initially clean Al(110) after adsorption of 1.1 S atoms per nm², reaction S(g) → S(surface), in-plane supercell area: 0.90 nm2 | RPBE//r2SCAN+rVV10 (remark: r2SCAN+rVV10 missed its lab check) | average reaction energy from zero to this coverage: -4.49 eV
initially clean (10-10) surface of GaN after 2.0 N per nm² have each been replaced by 3 Cl, reaction N(surface) + 3/2 Cl2(g) → 3 Cl(surface) + 1/2 N2(g), in-plane supercell area: 0.99 nm2 | RPBE//r2SCAN+rVV10 (remark: not checked against measurements) | average reaction energy from zero to this coverage: -5.07 eV
Si(110) with one H on every top Si atom after H→Cl exchange of 7.2 per nm², reaction H(surface) + 1/2 Cl2(g) → Cl(surface) + 1/2 H2(g), in-plane supercell area: 1.25 nm2 | r2SCAN+rVV10 (remark: this method missed its lab check on metals) | average reaction energy from zero to this coverage: -1.68 eV
O-covered NiAl(110) at a coverage of 26.0 O atoms/nm², starting from the clean surface, reaction 1/2 O2(g) → O(surface), in-plane supercell area: 0.92 nm2 | r2SCAN+rVV10 (remark: this method missed its lab check; a rebuilt layer, which a real surface needn't reach) | average reaction energy from zero to this coverage: -4.13 eV | average ΔE of reaction over the coverage range from 17.3 per nm² to the present coverage: -4.03 eV
bare buckled-dimer Ge(100), p(2×2) cell, following bromine adsorption to 7.8 × 10¹⁴ cm⁻², reaction HBr(g) → Br(surface) + 1/2 H2(g), in-plane supercell area: 1.28 nm2 | r2SCAN+rVV10 (remark: this method missed its lab check on metals; a rebuilt layer, which a real surface needn't reach) | average reaction energy from zero to this coverage: -1.17 eV
initially clean Ru(0001) after adsorption of 5.3 O atoms per nm², reaction 1/2 O2(g) → O(surface), in-plane supercell area: 0.76 nm2 | RPBE//r2SCAN+rVV10 (remark: r2SCAN+rVV10 missed its lab check) | average reaction energy from zero to this coverage: -2.45 eV | average ΔE of reaction over the coverage range from 4.0 per nm² to the present coverage: -1.96 eV
rearranged form of amorphous InGaZnO4 with OH, after replacing 1.7 OH per nm² by Br, reaction OH(surface) + 1/2 Br2(g) → Br(surface) + 1/2 O2(g) + 1/2 H2(g), 1.16 nm² cell | rev-vdW-DF2//r2SCAN+rVV10 (remark: not checked against measurements; one patch of a glass that a learned potential made) | average reaction energy from zero to this coverage: 1.05 eV
initially bare β-Si3N4(10-10) surface after substitution of 3 F for each of 4.5 N atoms per nm², reaction N(surface) + 3/2 F2(g) → 3 F(surface) + 1/2 N2(g), in-plane supercell area: 1.32 nm2 | RPBE//r2SCAN+rVV10 (remark: not checked against measurements; a rebuilt layer, which a real surface needn't reach) | average reaction energy from zero to this coverage: -12.68 eV